Simulation summary

crystal; system; method; remark; result
V_N–2H complex near the Si3N4/Si(001) interface; a-Si3N4 side of interface 1, d = 2.1 Å; HSE06; "one site in one model; not checked against measurements"; energy required to remove 2 H as free atoms, with the charge staying at 0 5.51 eV
O vacancy with added 2 H near the interface of amorphous Al2O3 on SnO(001); 2.7 angstroms inside the SnO from interface 1; HSE06+D3(BJ); "one site in one model; not checked against measurements"; energy required to remove 2 H as free atoms, with the charge staying at 0 4.44 eV
silicon vacancy with 2 added hydrogen atoms near the interface of Si2N2O on silicon(001); 3.5 Å from interface 1 on the Si side; HSE06; "one site in one model; a nearby site is lower; a lower state of another sort isn't counted; a broken-symmetry spin state; not checked against measurements"; energy required to remove 2 H as free atoms, with the charge staying at -1 6.57 eV
O vacancy with added 2 H near the interface of amorphous SiO2 on amorphous InGaZnO4 (model 2); a-InGaZnO4 side of interface 2, d = 1.3 Å; HISS; "one site in one model; its depth differs with its charge; not checked against measurements"; E_bind(2 H) referenced to free atoms, positive for binding, at EF = EC of a-InGaZnO4 5.27 eV
O vacancy with added 2 H near the interface of SiO2 on Si(001) (model 3); 0.3 Å from interface 1 on the Si side; HISS; "one site in one model; not checked against measurements"; "energy required to remove 2 H as free atoms, with the charge staying at 0 5.14 eV; binding energy vs. 2 free H atoms (bound if > 0), Fermi energy at the valence-band maximum of Si 5.14 eV; E_bind (positive = bound) referenced to 2 H atoms in vacuum, EF = (E_VBM + E_CBM)/2 of Si 5.14 eV; E_bind (positive = bound) referenced to 2 H atoms in vacuum, EF = EC of Si 5.14 eV"
defect complex V_O + 2 H near the heterointerface of a monoclinic HfO2(001) film on amorphous SiO2; a-SiO2 side of interface 1, d = 2.0 Å; HISS; "one site in one model; the passivant doesn't stay bonded at the defect; not checked against measurements"; binding energy (positive if bound) relative to 2 free H atoms (Fermi level at the VBM of monoclinic HfO2) 10.80 eV
V_O–2H complex near the HfO2/Si(001) interface; a-HfO2 region, 1.1 Å from interface 1 (top face of Si(001) facing HfO2); HSE06; "one site in one model; not checked against measurements"; "energy required to remove 2 H as free atoms, with the charge staying at 0 4.60 eV; binding energy vs. 2 free H atoms (bound if > 0), Fermi energy at the valence-band maximum of Si 6.55 eV; E_bind (positive = bound) referenced to 2 H atoms in vacuum, EF = (E_VBM + E_CBM)/2 of Si 5.43 eV; E_bind (positive = bound) referenced to 2 H atoms in vacuum, EF = EC of Si 4.60 eV"
missing O atom with 2 H atoms added, near the boundary of amorphous HfO2 on amorphous Al2O3; a-Al2O3 side of interface 1, d = 0.1 Å; HSE06; "one site in one model; not checked against measurements"; "energy required to remove 2 H as free atoms, with the charge staying at 0 5.92 eV; E_bind(2 H) referenced to free atoms, positive for binding, at EF = EC of a-HfO2 5.23 eV"
complex of one nitrogen vacancy and 2 hydrogen atoms near the interface of Al2SiO5 on GaN(0001); distance from interface 1 1.5 Å, within GaN, (0001) Ga-face in contact with Al2SiO5; r²SCAN; "one site in one model; the defect moves or rebonds away from this site; includes a wider rearrangement of the stack; the passivant doesn't stay bonded at the defect; an unsure charge correction; not checked against measurements"; binding energy of 2 H atoms with respect to free atoms, positive for bound, Fermi level at the GaN valence-band edge 5.30 eV
an O vacancy with added 2 H near the interface of amorphous ZrO2 on amorphous Al2O3; 0.1 Å into the amorphous Al2O3 from interface 1; r²SCAN; "one site in one model; not checked against measurements"; "energy required to remove 2 H as free atoms, with the charge staying at +1 4.92 eV; energy required to remove 2 H as free atoms, with the charge staying at 0 5.56 eV; E_bind(2 H) referenced to free atoms, positive for binding, at EF = EC of a-ZrO2 5.56 eV"
O vacancy with added 2 H near the interface of SiO2 on 4H-SiC(11-20); a-SiO2 side of interface 1, d = 0.6 Å; r²SCAN; "one site in one model; the passivant doesn't stay bonded at the defect; the defect moves or rebonds away from this site; not checked against measurements"; "energy required to remove 2 H as free atoms, with the charge staying at +1 6.92 eV; binding energy (positive if bound) relative to 2 free H atoms (Fermi level at the VBM of 4H-SiC) 6.83 eV"
an S vacancy with added 2 H near the interface of amorphous HfO2 on monolayer MoS2; 1.5 Å into the monolayer MoS2 from interface 1; r²SCAN+rVV10; "one site in one model; not checked against measurements"; energy required to remove 2 H as free atoms, with the charge staying at -2 4.77 eV